Calculated properties

When Sc4ZrRh in C2/m, No. 12 is calculated with r2SCAN, the states at the Fermi level per eV per atom of its element (Sc 3d) is 0.72, the states at the Fermi level per eV per atom of its element (Zr 4d) is 1.13 and the states at the Fermi level per eV per atom of its element (Rh 4d) is 0.18.
When YCoRh2B in P4/mmm, No. 123 is calculated with r2SCAN, the mean Bader basin volume (Y) is 13.3 Å³, the mean Bader basin volume (Co) is 13.2 Å³, the mean Bader basin volume (Rh) is 18.1 Å³ and the mean Bader basin volume (B) is 7.2 Å³.